Computed values

Calculations on the (11-20) surface of La2Rh (R-3m) (6.4 Å film) with DFT-PBEsol yield a workfunction of 2.94 eV.
Calculations on lanthanum ytterbium oxide perovskite(100) (d$_{slab}$ = 9.0 Å) with DFT-r2SCAN yield a workfunction of 4.81 eV.
With DFT-HSE06, we obtain for the (100) face of Pt$_{6}$Ni$_{5}$Al intermetallic (C2/m, no. 12) (d$_{slab}$ = 6.5 Å) (remark: doubtful) a workfunction of 4.69 eV.
With DFT-PBEsol, we obtain for the (010) face of barium gallium germanide (Ba$_{3}$Ga$_{2}$Ge$_{2}$) (Immm, no. 71) (d$_{slab}$ = 12.4 Å) a workfunction of 3.18 eV.
Calculations on the (11-20) face of AuAgCuIn intermetallic (P3m1, no. 156) (d$_{slab}$ = 8.9 Å) with r2SCAN+SOC yield a workfunction of 4.36 eV.
Calculations on the (10-10) face of titanium niobium carbide (TiNb$_{2}$C) (P6$_{3}$/mmc, no. 194) (d$_{slab}$ = 10.6 Å) with DFT-PBEsol yield a workfunction of 3.54 eV.
Calculations on the (100) surface of Nb6PtGa (I4/mmm) (11.9 Å film) with SG4 yield a workfunction of 4.54 eV.
Calculations on the (100) surface of ZrMo4 (I4/m) (7.2 Å film) with r2SCAN+rVV10 yield a workfunction of 4.43 eV.